Computed values

clean c-TaN(100) with a distorted structure, surface Ta atom (bonded to 5 N, and to N of the adsorbate; 0.5 Å below the adsorbate-free surface's top heavy atom; one of 3 alike) beside intact adsorbed Hf(NEtMe)4, surface coverage 0.65 nm⁻² by r2SCAN ΔSCF on r2SCAN+rVV10 geometries (remark: its lab check passed, but had no case like this; the thin slab distorts; the surface is metastable, as it has a lower form; the slab is probably too thin, so it may be 0.4 eV off; its calibration, in a metal, may not carry over) -> Ta 4f7/2 binding energy (referenced to the Fermi level, calibrated to one measured line) 23.97 eV
the aqueous equilibrium [Pb(C3H4N2)(H2O)3]²⁺ + C3H4N2 ⇌ [Pb(C3H4N2)2(H2O)2]²⁺ + H2O, ligand, in any protonation state: imidazole by DLPNO-CCSD(T)/CBS//B3LYP-D4 plus ωB97M-V/SMD solvation with no outer waters (remark: the same calculation in ωB97M-V/SMD missed its lab check; the method's mean absolute error on like measurements is 9.5 log units) -> decadic logarithm of the complexation constant at 25 °C 1.5
(101) face of α-cristobalite (SiO2) bearing 4.9 single silanols (≡Si–OH) per square nanometre, reaction O-Al(NMe2)2* + H2O → O-Al(NMe2)(OH)* + HNMe2 (co-reactant's ligand exchange; following O-H* + Al(NMe2)3 → O-Al(NMe2)2* + HNMe2; the grafted Al is bonded to one O and one OH of the surface), slab area 1.63 nm² per cell by HSE06-D3(BJ)//r2SCAN+rVV10 (remark: not checked against measurements; includes a rearrangement of the surface) -> reactant E_ad (negative for exothermic adsorption) -0.80 eV
ZrO2(-111) (monoclinic, clean surface), ordered monolayer of the carboxylic acid C8H8O2 (R-COOH → RCOO* + H*, R = benzyl, H* on a surface anion) by rev-vdW-DF2 (remark: this kind of calculation missed its lab check) -> most favorable packing density by energy per molecule (2.25 or 4.51) 2.25 molecules/nm²
gaseous Sc(OH), name: hydroxoscandium by binary-encounter-Bethe (BEB) theory on G0W0 levels//ωB97X-D3(BJ) (remark: not checked against measurements; spin-contaminated) -> k_ion (Maxwellian electrons, k_BT = 2 eV) 2.1e-15 m³/s, k_ion (Maxwellian electrons, k_BT = 3 eV) 7.9e-15 m³/s, k_ion (Maxwellian electrons, k_BT = 5 eV) 2.7e-14 m³/s, k_ion (Maxwellian electrons, k_BT = 10 eV) 8.2e-14 m³/s
aqueous [Hf(C4H6NO4)(OH)3(H2O)2], distorted octahedral, singlet, ligand bound by 1 carboxyl O, protonated at amine N; ligand, in any protonation state: L-aspartate by B3LYP-D4/C-PCM with no outer waters -> highest harmonic frequency 3854 cm-1
HfO2 (space group Pca2_1, #29), substitutional W impurity at the Hf site, total spin moment of 1 μB in the +1 charge state and 2 μB in the 0 charge state by DD-r2SCAN (remark: such values missed their lab check) -> vertical emission energy for radiative electron capture at charge state +1 2.18 eV, vertical absorption energy for exciting an electron from the defect at charge 0 to the conduction band 4.16 eV, photon energy of vertical emission on hole capture at charge 0, if radiative 2.71 eV, vertical photoionisation energy for hole release from charge state +1 4.69 eV
amorphous Ga-Zn-O with Ga:Zn = 1:1, Ga atom (bonded to 5 O; to 4 O without the defect; 3.82 Å from the defect) at interstitial H (charge -1; as H on metal; nearest metals Zn at 1.6 Å, Zn at 2.2 Å, Zn at 2.4 Å, Zn at 2.8 Å and Ga at 2.8 Å) by DFT-r2SCAN (remark: not checked against measurements; a learned potential made the glass; usually not the lowest form at this charge; includes a lasting rearrangement of the glass; without the cell's charged background, about 0.2 eV higher per unit of positive charge; with the core hole its sign may differ) -> initial-state contribution to the Ga 1s binding energy shift from the average over Ga atoms in the defect-free film 0.22 eV, initial-state gallium 1s core-electron binding energy minus that of the same atom without the defect 0.09 eV
bare ZrN(100), ordered monolayer of the thiol C8H18S (R-SH → RS* + ½ H2, R = octyl), 3.82 molecules per nm², 2 per cell by rev-vdW-DF2 (remark: this kind of calculation missed its lab check; such tilts were far too large) -> mean tilt angle θ of the tails relative to the surface normal 49.5 deg
CHCOH* → CHCO* + H* on Al/Ru-terminated RuAl(110) by optB88-vdW//rev-vdW-DF2 (remark: the same calculation in rev-vdW-DF2 missed its lab check) -> forward barrier E_a,fwd, referenced to the adsorbed reactant 0.94 eV, apparent activation barrier, referenced to the gas-phase reactant -2.35 eV
diamond cubic Si (space group Fd-3m, #227), Au substitutional neighboring a Sn substitutional, spin-1/2 center with charge 0, near-Cs symmetry by PBEsol on HSE06 geometries -> integrated spin density summed over all Au sites 0.14 electrons, integrated spin density summed over all Si sites 0.84 electrons, integrated spin density summed over all Sn sites 0.01 electrons
tetragonal (P42/nmc) ZrO2 with Ba on 6.25% of the cation sites and compensating vacancies on 3.12% of the O sites, clamped to the polar phase's (111) plane at -2% biaxial strain, in its own lowest orientation, one quasi-random Zr30Ba2O62 cell by DFT (LDA) (remark: the same calculation in r2SCAN+rVV10 missed its lab check; the tetragonal cell is distorted, and is tetragonal only on average) -> energy above the polar Pca2_1 film -36.9 meV per formula unit
amorphous InGaZnO4, Zn atom (neighbours O at 1.89, 1.91 and 2.05 Å; H at 1.82 Å; nearest metal Zn at 3.17 Å; 1.82 Å from the defect) at an O vacancy with one H 2.7 Å away (charge 0; as H on metal; the missing O was bonded to 1 In, 1 Ga and 1 Zn; the metals nearest to the vacant site are In at 2.0 Å, Zn at 2.1 Å, Zn at 2.3 Å, Zn at 3.1 Å and In at 3.2 Å) by DFT-r2SCAN (remark: a learned potential made the glass; the structure isn't a minimum in HSE06; it may ionize in a larger cell; this form is never the stable one in HSE06) -> s-projected atomic spin population (PAW sphere) 0.002 electrons, on-site p spin magnetisation within the PAW radius 0.009 electrons, atomic d spin population ρ_d within the PAW radius 0.004 electrons
C impurity at the coincidence-matched Ru(0001)/bilayer-graphene heterointerface, area per solute 0.82 nm², commensurate at 13:16 surface cells, twist angle of 13.9°, in-plane strains of -1% and -1% in the graphene by r2SCAN+rVV10 (remark: not checked against measurements; an idealized interface, with no sites tried inside the graphene) -> free-surface segregation energy from an interstitial site in bulk Ru (negative if bound) (solute on the graphene fracture surface) 4.84 eV
amorphous In-Ga-Zn-O (In:Ga:Zn = 3:2:1), metal with the most spin at an O vacancy holding one H (charge 0; with one electron trapped on metals) by LAK on r2SCAN geometries (remark: not checked against measurements; a learned potential made the glass; the isotropic part lacks core polarization; such forms are almost never the stable ones; some sites may ionize in a larger cell; some sites have a separate and much higher structure than the next lower charge's) -> mean signed A_iso of ⁶⁹Ga over 6 sites where that is Ga 2056 MHz, minimum isotropic ⁶⁹Ga HFC over 6 sites where that is Ga 1294 MHz, maximum Fermi contact coupling A_iso of ⁶⁹Ga over the 6 sites where that is Ga 3236 MHz, 1σ of the ⁶⁹Ga Fermi-contact hyperfine coupling across 6 sites where that is Ga 771 MHz
a free-standing (101) film of 6 cation layers cut from tetragonal (P42/nmc) ZrO2, indexed on a 3.6 × 3.6 × 5.2 Å cell, with 2 H2O taken up on each face, doped with 1 Sr for Zr and 1 O vacancy per 45 Å² cell, dopants in the second cation layer by one-shot HSE06 on r2SCAN+rVV10 orbitals and geometries (remark: not checked against measurements; includes a lasting rearrangement of the host; sensitive to the arrangement of H; the k-mesh can miss a band edge) -> dopant-side surface ionization potential 6.85 eV, energy from the valence band maximum to the vacuum level at the far face 7.71 eV, depth of the conduction band minimum below the vacuum level of the face near the dopants 1.53 eV, electron affinity E_ea of the film face away from the dopants 2.38 eV, theoretical E_g (counting any surface states) 5.3 eV
shorted capacitor of monoclinic (P21/c) Hf0.5Zr0.5O2 (001) between RuAl(110) electrodes, 8 cation planes thick, ordered alloy, clamped to the polar phase's lattice, twofold axis a along the polar phase's long axis, CsCl-type RuAl strained to fit the film, abrupt single-domain model by LDA on r2SCAN+rVV10 geometries (remark: the same calculation in HSE06 missed its lab check) -> conduction band offset from the electrode Fermi level, mean of both interfaces 0.99 eV, E_F − E_VBM (mean of both interfaces) 2.76 eV
I/Ir(111) (EtCp precoverage 1.9 nm⁻²), cell cross-section 1.61 nm^2 by rev-vdW-DF2 (remark: this method missed its lab check on clean surfaces) -> adsorption energy E_ads (negative = bound) -2.88 eV
amorphous In-Ga-Zn-O (In:Ga:Zn = 2:1:3), O atom (bonded to 2 In, 1 Ga and 1 Zn; 3.39 Å from the defect) at an O vacancy (charge +2; the missing O was bonded to 3 In and 1 Zn; nearest metals In at 2.3 Å, In at 2.3 Å, In at 2.4 Å, Zn at 2.8 Å and Zn at 3.3 Å) by LAK on r2SCAN geometries (remark: such values missed their lab check; a learned potential made the glass) -> NQCC C_Q for ¹⁷O -1.11 MHz
YAG (Y3Al5O12) (space group Ia-3d), Bi on Y's site by r2SCAN with HSE06 band edges -> ZPL of the conduction-band-to-defect transition (initial charge state +1) 4.66 eV, relaxation energy E_rel (electron capture, initial charge +1) 0.83 eV, mean phonon energy E_ph for capture of an electron by the +1 charge state 75 meV, lower limit of the Huang-Rhys parameter for electron capture at q = +1 11.1, classical nonradiative multiphonon (NMP) barrier for electron capture in charge state +1 4.38 eV, full width at half maximum of the emission band at room temperature for electron capture at charge +1 0.62 eV
adsorbed niobium cluster of 4 atoms on graphene, no reaction with the surface by DFT-PBEsol (remark: the same calculation in r2SCAN+rVV10 missed its lab check) -> energy of the non-flat (heaped or upright) geometry referenced to the flat-lying geometry -0.30 eV
wurtzite AlN (space group P63mc), C on N's site next to C on N's site, charge +1, spin 1/2, about Cs symmetry, nucleus: N with 4 Al at 1.88 to 1.90 Å, 3.23 Å from the atom with the most spin, mean of 2 alike by DFT-HSE06 (remark: this charge is never the stable one) -> spin-up minus spin-down p occupation in the atom's PAW sphere 0.014 electrons
TiN (space group Fm-3m, #225), open ledge along [11-2] on the (111) surface terminated by the Ti layer, unreconstructed single-layer step, (375) vicinal, 7.4 Å terraces, lowest-energy PBEsol edge termination at midway chemical potentials, least-coordinated atom Ti with 3 neighbours, 1 excess N per period relative to bulk and terraces by DFT-PBEsol (remark: the same calculation in r2SCAN+rVV10 missed its lab check; the unreconstructed terrace may be unstable against steps) -> E_step per period (μ halfway between the pure-element limits) -917 meV, E_step per unit length (μ midway between the pure-element limits) -177.9 meV/Å, titanium-rich step-edge formation energy per repeat (μ_Ti at its pure-element value) 1026 meV, nitrogen-rich step-edge formation energy per repeat (μ_N at its pure-element value) -2861 meV
oxygen on the arsenic site near the Al2O3/In0.5Ga0.5As(001) interface (As-terminated In0.5Ga0.5As), IF 1, upper As-terminated (001) In0.5Ga0.5As face against Al2O3, depth 4.4 Å in In0.5Ga0.5As, NN: 2 Ga, 2 In by DFT-HSE06 (remark: one site in one model; includes a wider rearrangement of the stack; this method missed its lab check; includes rebonding) -> configuration coordinate displacement ΔQ for the +1/-1 transition 16.6 amu^½ Å
amorphous In-Ga-Zn-O (In:Ga:Zn = 1:4:1), O atom (neighbours Ga at 1.83 Å (which has 4 O), Ga at 1.97 Å (5 O), In at 2.16 Å (5 O); 3.82 Å from the defect) at an O vacancy (charge 0; the missing O was bonded to 1 Ga and 2 Zn; nearest metals Zn at 1.5 Å, Ga at 1.7 Å, Zn at 1.9 Å, Ga at 3.2 Å and In at 3.6 Å) by DFT-r2SCAN (remark: not checked against measurements; a learned potential made the glass; includes a lasting rearrangement of the glass; with the core hole its sign may differ) -> initial-state contribution to the O 1s binding energy shift from the average over O atoms in the defect-free film -0.20 eV, initial-state oxygen 1s core-electron binding energy minus that of the same atom without the defect -0.67 eV
an extra Ir atom in amorphous GeSe2, mean over cells' lowest sites by HSE06 on r2SCAN geometries (remark: not checked against measurements; a learned potential made the glass; the guest binds to a flaw of the glass in some cells; inside a band) -> ε(2+/+) − E_v -0.28 eV
amorphous SiO2 with one OH group to six Si (modelled as Si36O75H6), reaction Si-O + CH3OH → Si-OCH3 + H-O of one molecule with one Si-O bond, at one 1.64 Å bond picked as typical, with the attacked Si bonded to 4 O, and the leaving O to 2 Si at an angle of 132° to the bond, before the molecule comes by r2SCAN+rVV10 (remark: the glass is a bond-switching model) -> atoms-in-molecules (AIM) charge on the Si undergoing attack 3.27 e, net atomic charge of the leaving O from Bader analysis -1.63 e
amorphous Ga-Zn oxide (Ga:Zn = 1:5), Zn atom (bonded to 5 O; 3.20 Å from the defect) at interstitial H (charge -1; as H on metal; nearest metals Zn at 1.6 Å, Zn at 1.8 Å, Zn at 3.0 Å, Zn at 3.0 Å and Zn at 3.2 Å) by DFT-r2SCAN (remark: such values missed their lab check; a learned potential made the glass; usually not the lowest form at this charge) -> ⁶⁷Zn NMR quadrupolar coupling parameter C_Q -10.0 MHz, asymmetry η_Q of the quadrupole coupling tensor 0.61
amorphous Ga-Zn-O with Ga:Zn = 5:1, Zn atom (bonded to 4 O; 2.74 Å from the defect) at an O vacancy with one H 2.9 Å away (charge -1; as H on metal; the missing O was bonded to 3 Ga; the metals nearest to the vacant site are Ga at 1.5 Å, Ga at 1.6 Å, Ga at 2.1 Å, Ga at 3.1 Å and Ga at 3.5 Å) by LAK on r2SCAN geometries (remark: such values missed their lab check; a learned potential made the glass; metals trap two of the electrons) -> ⁶⁷Zn NMR quadrupolar coupling parameter C_Q 21.7 MHz
unsupported (100) nanosheet of 8 cation layers taken from cubic rock-salt MgO (Fm-3m), cell: 2×2, cell area: 35 Å², HF uptake: 4 per face per cell by one-shot HSE06 on r2SCAN+rVV10 orbitals and geometries (remark: this method missed its lab check; sensitive to the arrangement of H; the k-mesh can miss a band edge) -> IP (bulk VBM, average of both sides) 6.26 eV
bare GaN(10-10) surface, surface Ga atom (bonded to 3 N, and to Cl of the adsorbate; 0.2 Å below the adsorbate-free surface's top heavy atom; one of 3 alike) beside reacted Si2Cl6 (split into Cl4Si2 (on Ga and N) and 2 × Cl (on Ga)), surface coverage 1.01 nm⁻² by HSE06 ΔSCF on r2SCAN+rVV10 geometries (remark: its lab check passed, but had no case like this; other products may be lower) -> E_B(Ga 2p3/2) − E_B(substrate Ga 2p3/2) 0.48 eV
CH2CHCH2* dissociation to CH2CHCH* and H* on the Al/Rh-terminated RhAl(110) surface at a preadsorbed Al(CH3) coverage of 4.0 nm⁻², cell cross-section 1.01 nm^2 by rev-vdW-DF2 -> length of the breaking C-H bond in the transition state 1.61 angstrom, ν_imag of the transition state (magnitude, slab frozen) 752 cm-1, net Bader charge of the adsorbate at the transition state -0.60 e, zero-point vibrational energy correction to the forward reaction barrier -0.16 eV